Calculated properties

With DFT-r2SCAN, we obtain for a neutral germanium vacancy in tetragonal HfCuGe (hafnium copper germanide) (space group #139) (Ge-rich growth conditions) a unrelaxed formation energy of 3.42 eV.